formula, symmetry, system, method, remark, result
one adsorbed iridium atom at a step with a triangular microfacet (B type) on the (111) surface of silver, -, -, transition-state theory on r2SCAN+rVV10, "this method missed its lab check on barriers; the adatom is metastable, as it's lower once it enters or rearranges the surface; functionals disagree on its spin", "jump rate per path parallel to the step at its foot, 25 °C 1200 s⁻¹; jump rate per path parallel to the step at its foot, 100 °C 83000 s⁻¹; jump rate per path parallel to the step at its foot, 250 °C 1.1e+07 s⁻¹; jump rate per path parallel to the step at its foot, 400 °C 1.6e+08 s⁻¹"
ZrO2 in space group Pca2₁ (No. 29), -, "lattice-matched to the polar phase's (101) plane under +3% biaxial strain, in its own preferred orientation by energy", HSE06 on r2SCAN+rVV10 geometries, not checked against measurements, "highest occupied electronic level measured from that of the polar Pca2_1 film, with energies lined up at the anions 0.00 eV; conduction-band offset relative to the polar Pca21 film (anion-aligned) 0.00 eV"
WN (tungsten mononitride), Pm-3m, Ga-on-N substitution, r2SCAN, not checked against measurements, E_sol(Ga) vs. bulk Ga and N2 3.59 eV
amorphous In-Ga-Zn-O (In:Ga:Zn = 5:1:3), -, "Zn atom (bonded to 4 O; 3.04 Å from the defect) at interstitial H (charge -1; as H on metal; nearest metals In at 2.0 Å, In at 2.0 Å, Zn at 2.6 Å, Zn at 3.0 Å and Ga at 3.2 Å)", HSE06 on r2SCAN geometries, such values missed their lab check; a learned potential made the glass; usually not the lowest form at this charge, nuclear quadrupole coupling constant C_Q of ⁶⁷Zn -16.6 MHz